{"formula": "a free-standing (100) film of 6 cation layers cut from α-PbO2-type (Pbcn) TiO2", "case": "indexed on a 4.5 × 5.5 × 4.9 Å cell, with 1 H2O taken up on each face per 27 Å² cell", "xc": "r²SCAN+rVV10", "remark": "not checked against measurements; sensitive to the arrangement of H; the k-mesh can miss a band edge", "electron affinity from the bulk CBM, averaged over both surfaces [eV]": 4.37}